At the LDA level, Pb2SnTiO6 (Pmm2) (-1.6% biaxial strain in the (001) plane) (remark: doubtful) shows a direction-averaged hole mass mh (harmonic mean) of 0.626 m_0.